crystal & system & method & remark & C-H distance in the transition state (breaking bond) [Å] & magnitude of the transition state's imaginary frequency (rigid slab) [cm-1] & net Bader charge on the adsorbate in the transition state [e] & zero-point correction to the forward barrier [eV] \\
\hline
CH2CCC* → CHCCC* + H* on Ru(0001) & - & rev-vdW-DF2 & - & 1.50 & 845 & -0.97 & -0.15 \\
Ir(211): cyclo[CCHCH(O)CHCH]* → cyclo[CCCH(O)CHCH]* + H* & - & rev-vdW-DF2 & - & 1.45 & 668 & -0.83 & -0.16 \\
CH2CHCH2* → CH2CHCH* + H* on Ni(111) & - & rev-vdW-DF2 & - & 1.75 & 769 & -0.51 & -0.14 \\
reaction Rh(acac)3* → Rh(CH3C(O)CHC(CH2)O)(acac)2* + H* on Rh(111) precovered with 2.5 CH3 per nm² & 1.57 nm² cell, acac: acetylacetonate & rev-vdW-DF2 & the search may have missed a lower arrangement of the layer & 1.41 & 677 & -0.50 & -0.14 \\
CHCHO* → CHCO* + H* on Mo(111) & - & rev-vdW-DF2 & - & 1.46 & 668 & -1.73 & -0.19 \\